β-Si3N4(0001) with 6.0 OH and 6.0 NH per nm², acetylacetone (enol) adsorbed, 1.50 nm² cell by transition-state theory on rev-vdW-DF2//r2SCAN+rVV10 (remark: not checked against measurements; the slab has a lower form) => Arrhenius activation energy E_a,des for desorption of the intact molecule, T = 250 °C 0.58 eV, decadic logarithm of the molecular desorption rate constant in s⁻¹ at 150 °C 10.2, decadic logarithm of the molecular desorption rate constant in s⁻¹ at 250 °C 11.6, decadic logarithm of the molecular desorption rate constant in s⁻¹ at 350 °C 12.4, decadic logarithm of the molecular desorption rate constant in s⁻¹ at 450 °C 13.0